## Pb2SSe (I41/amd), (110) surface, 4.2 Å film
LAK results
ionization potential: 4.9 eV